| Formula | Space group | Functional | Result |
|---|---|---|---|
| Ca2YW2O8(AsO4) | #88 | r2SCAN | arsenic 4p occupation number per atom 1.2; As 4p-band center vs. VBM (occupied states) -4.50 eV; oxygen 2p occupation number per atom 4.9; O 2p-band center vs. VBM (occupied states) -2.12 eV |
| CrVO2Br2 | #25 | r²SCAN + spin-orbit coupling | Cr orbital magnetic moment (spin quantization axis along a) -0.014 μ_B; V orbital magnetic moment (spin quantization axis along a) -0.033 μ_B; orbital moment μ_L of Cr for b-axis magnetisation -0.013 μ_B; orbital moment μ_L of V for b-axis magnetisation -0.027 μ_B |
| ordered In0.25Ga0.75 | #63 | r2SCAN | minimum Ga–Ga interatomic distance 2.64 angstrom; d_NN(In–Ga) 3.03 angstrom |
| TiVO3 | #1 | HSE06 | largest sphere-integrated V moment magnitude 2.02 μ_B |
| Hf2ZrGaN | #63 | r2SCAN | volume-normalised absorption cross-section of a small spherical particle in water over 400–700 nm 15 μm²/μm³; volume-normalised absorption cross-section of a small spherical particle in water over 700–1350 nm 6.5 μm²/μm³ |
| LaAlTeO6 | #163 | r2SCAN | principal EFG component V_zz at the La site -12.6 ×10²¹ V/m²; EFG asymmetry parameter η at the La site 0.00; La quadrupolar coupling magnitude 62.6 MHz; highest nuclear quadrupole resonance frequency of lanthanum 13.4 MHz; principal EFG component V_zz at the Al site 0.32 ×10²¹ V/m²; EFG asymmetry parameter η at the Al site 0.00 |
| ScIr5Ga4 | #123 | r2SCAN | shear modulus μ 87.7 GPa; Young modulus 233 GPa; ν 0.33; density ρ 14.8 g cm⁻³; B 228 GPa; elastic anisotropy (universal index) 0.19 |
| VWMn2 | #123 | r2SCAN | average interband dielectric loss factor ε″ over the 800–2500 nm band 32 |
| K5Np2F12 | #12 | r2SCAN | absolute value of the spin moment μ_S at the Np site (SOC included) 2.90 μ_B; net spin magnetisation including spin-orbit coupling 6.74 μB per formula unit |
| CaLaPd4Sn2 | P-6m2 | r2SCAN | Drude plasma energy ħΩ_p 5.30 eV; √⟨v_F²⟩ 6.48 ×10⁵ m/s; ρ_0λ product 12.2 ×10⁻¹⁶ Ω m²; minimum plasma energy ħω_p 4.24 eV; maximum plasma frequency 5.75 eV; product of resistivity and electron mean free path along the most favourable axis 10.6 ×10⁻¹⁶ Ω m² |
| K2InSi4O10(OH) | P21/m | r2SCAN | average volume of potassium atoms by Bader partitioning 20.0 Å³; average volume of indium atoms by Bader partitioning 11.5 Å³; average volume of hydrogen atoms by Bader partitioning 1.8 Å³; average volume of silicon atoms by Bader partitioning 2.8 Å³; average volume of oxygen atoms by Bader partitioning 17.5 Å³ |
| SrPd4Bi12 | #204 | r²SCAN+rVV10 | formation energy per atom -0.3 eV per atom |